Calculated properties

Q: What does r²SCAN give for Ta2Nb2Ru in No. 139?
A: The elastic constant C33 is 349.1 GPa, the elastic constant C44 is 81.12 GPa, the Poisson's ratio (Hill average) is 0.328, the longitudinal speed of sound in a polycrystal is 5.120 km/s, the transverse speed of sound in a polycrystal is 2.591 km/s and the elastic Debye temperature is 336.4 K.

Q: What does GGA-PBEsol give for Sc2N in No. 141?
A: The elastic constant C33 is 166.3 GPa, the elastic constant C44 is 88.93 GPa, the Poisson's ratio (Hill average) is 0.227, the longitudinal speed of sound in a polycrystal is 7.793 km/s, the transverse speed of sound in a polycrystal is 4.629 km/s and the elastic Debye temperature is 611.7 K.

Task: estimate the GGA-PBEsol result for LiFeCl4 in No. 82.
Answer: elastic constant C33 9.97 GPa, elastic constant C44 4.15 GPa, largest spin moment on one atom 3.693 μB, Poisson's ratio (Hill average) 0.228, longitudinal speed of sound in a polycrystal 1.891 km/s and transverse speed of sound in a polycrystal 1.122 km/s

Task: estimate the GGA-PBEsol result for Sr3MgAg2 in No. 123.
Answer: elastic constant C33 37.54 GPa, elastic constant C44 18.13 GPa, Drude plasma energy (mean over directions) 4.777 eV, Drude plasma energy (in the basal plane) 4.859 eV, Drude plasma energy (along c) 4.607 eV and resistivity times mean free path, ρλ (mean over directions) 12.93 10⁻¹⁶ Ω m²

Task: estimate the GGA-PBEsol result for ZnLaRu2Ge2 in No. 99.
Answer: elastic constant C33 126.5 GPa, elastic constant C44 1.39 GPa, Drude plasma energy (mean over directions) 2.804 eV, Drude plasma energy (in the basal plane) 2.873 eV, Drude plasma energy (along c) 2.663 eV and resistivity times mean free path, ρλ (mean over directions) 24.07 10⁻¹⁶ Ω m²

Q: What does GGA-PBEsol give for Ga3BN2P2 in No. 115?
A: The elastic constant C33 is 227.9 GPa, the elastic constant C44 is 118.7 GPa, the Poisson's ratio (Hill average) is 0.241, the Vickers hardness (empirical estimate) is 13.87 GPa, the longitudinal speed of sound in a polycrystal is 7.468 km/s and the transverse speed of sound in a polycrystal is 4.364 km/s.

Q: What does GGA-PBEsol give for CGe8Si3 in P3m1?
A: The elastic constant C33 is 200.2 GPa, the elastic constant C44 is 42.50 GPa, the Poisson's ratio (Hill average) is 0.255, the Vickers hardness (empirical estimate) is 7.172 GPa, the longitudinal speed of sound in a polycrystal is 5.560 km/s and the transverse speed of sound in a polycrystal is 3.190 km/s.

Q: What does GGA-PBEsol give for Nb4CuSn in No. 97?
A: The elastic constant C33 is 294.4 GPa, the elastic constant C44 is 101.3 GPa, the Poisson's ratio (Hill average) is 0.302, the longitudinal speed of sound in a polycrystal is 5.699 km/s, the transverse speed of sound in a polycrystal is 3.033 km/s and the elastic Debye temperature is 388.8 K.

Q: What does r²SCAN give for Sc2S3 in No. 167?
A: The elastic constant C33 is 136.3 GPa, the elastic constant C44 is 46.56 GPa, the Poisson's ratio (Hill average) is 0.307, the longitudinal speed of sound in a polycrystal is 6.921 km/s, the transverse speed of sound in a polycrystal is 3.651 km/s and the elastic Debye temperature is 438.7 K.

Task: estimate the GGA-PBEsol result for Y3PdAl5 in No. 189.
Answer: elastic constant C33 151.4 GPa, elastic constant C44 85.26 GPa, Poisson's ratio (Hill average) 0.217, longitudinal speed of sound in a polycrystal 6.098 km/s, transverse speed of sound in a polycrystal 3.667 km/s and elastic Debye temperature 443.7 K

Task: estimate the LDA result for LaCoH6 in No. 166.
Answer: elastic constant C33 125.9 GPa, elastic constant C44 48.58 GPa, Poisson's ratio (Hill average) 0.232, longitudinal speed of sound in a polycrystal 5.325 km/s, transverse speed of sound in a polycrystal 3.146 km/s and elastic Debye temperature 522.2 K

Task: estimate the HSE result for Mo3Co3Al2 in No. 155.
Answer: elastic constant C33 337.9 GPa, elastic constant C44 60.00 GPa, Poisson's ratio (Hill average) 0.391, longitudinal speed of sound in a polycrystal 5.952 km/s, transverse speed of sound in a polycrystal 2.522 km/s and elastic Debye temperature 360.8 K

Task: estimate the GGA-PBEsol result for Al4NP2Sb in No. 156.
Answer: elastic constant C33 165.7 GPa, elastic constant C44 28.43 GPa, Poisson's ratio (Hill average) 0.383, Vickers hardness (empirical estimate) 3.104 GPa, longitudinal speed of sound in a polycrystal 5.775 km/s and transverse speed of sound in a polycrystal 2.517 km/s

Q: What does GGA-PBEsol give for Y2InCu3 in No. 99?
A: The elastic constant C33 is 134.0 GPa, the elastic constant C44 is 42.23 GPa, the Drude plasma energy (mean over directions) is 4.010 eV, the Drude plasma energy (in the basal plane) is 4.474 eV, the Drude plasma energy (along c) is 2.863 eV and the resistivity times mean free path, ρλ (mean over directions) is 14.55 10⁻¹⁶ Ω m².

Q: What does GGA-PBEsol give for MoV4 in No. 87?
A: The elastic constant C33 is 331.4 GPa, the elastic constant C44 is 30.79 GPa, the Poisson's ratio (Hill average) is 0.391, the longitudinal speed of sound in a polycrystal is 6.111 km/s, the transverse speed of sound in a polycrystal is 2.583 km/s and the elastic Debye temperature is 366.1 K.

Task: estimate the GGA-PBEsol result for Sc2Rh4ZnGa in No. 123.
Answer: elastic constant C33 271.5 GPa, elastic constant C44 85.84 GPa, Poisson's ratio (Hill average) 0.308, longitudinal speed of sound in a polycrystal 5.583 km/s, transverse speed of sound in a polycrystal 2.939 km/s and elastic Debye temperature 400.9 K

Task: estimate the HSE result for Hf2CuH2 in No. 139 (remark: doubtful: it relaxed to a cell whose proportions differ from the given one's by over 8%).
Answer: elastic constant C33 191.5 GPa, elastic constant C44 55.36 GPa, Poisson's ratio (Hill average) 0.341, longitudinal speed of sound in a polycrystal 4.255 km/s, transverse speed of sound in a polycrystal 2.090 km/s and elastic Debye temperature 304.7 K

Q: What does GGA-PBEsol give for V2WTi2 in R-3m?
A: The elastic constant C33 is 206.0 GPa, the elastic constant C44 is 46.12 GPa, the Drude plasma energy (mean over directions) is 4.979 eV, the Drude plasma energy (in the basal plane) is 5.269 eV, the Drude plasma energy (along c) is 4.342 eV and the resistivity times mean free path, ρλ (mean over directions) is 7.468 10⁻¹⁶ Ω m².

Task: estimate the GGA-PBEsol result for CaZnGa in No. 194.
Answer: elastic constant C33 53.27 GPa, elastic constant C44 39.50 GPa, Drude plasma energy (mean over directions) 5.551 eV, Drude plasma energy (in the basal plane) 4.385 eV, Drude plasma energy (along c) 7.348 eV and resistivity times mean free path, ρλ (mean over directions) 13.06 10⁻¹⁶ Ω m²

Task: estimate the PBE0 result for NaMgZnBO3Br2 in No. 146.
Answer: elastic constant C33 35.15 GPa, elastic constant C44 6.19 GPa, Poisson's ratio (Hill average) 0.321, longitudinal speed of sound in a polycrystal 4.316 km/s, transverse speed of sound in a polycrystal 2.218 km/s and elastic Debye temperature 266.3 K

Task: estimate the GGA-PBEsol result for In4NP2Sb in P3m1.
Answer: elastic constant C33 123.8 GPa, elastic constant C44 20.95 GPa, Poisson's ratio (Hill average) 0.336, Vickers hardness (empirical estimate) 3.542 GPa, longitudinal speed of sound in a polycrystal 4.149 km/s and transverse speed of sound in a polycrystal 2.062 km/s

Q: What does vdW-DF give for Ca3ZnO4 in I4/mmm?
A: The elastic constant C33 is 210.0 GPa, the elastic constant C44 is 75.95 GPa, the Poisson's ratio (Hill average) is 0.230, the longitudinal speed of sound in a polycrystal is 7.262 km/s, the transverse speed of sound in a polycrystal is 4.301 km/s and the elastic Debye temperature is 593.6 K.

Task: estimate the GGA-PBEsol result for MoRu7 in No. 187.
Answer: elastic constant C33 669.4 GPa, elastic constant C44 182.7 GPa, Poisson's ratio (Hill average) 0.259, longitudinal speed of sound in a polycrystal 6.945 km/s, transverse speed of sound in a polycrystal 3.962 km/s and elastic Debye temperature 549.6 K

Q: What does HSE give for YSc2Al6 in No. 191?
A: The elastic constant C33 is 114.2 GPa, the elastic constant C44 is 79.39 GPa, the Poisson's ratio (Hill average) is 0.177, the longitudinal speed of sound in a polycrystal is 7.310 km/s, the transverse speed of sound in a polycrystal is 4.577 km/s and the elastic Debye temperature is 560.3 K.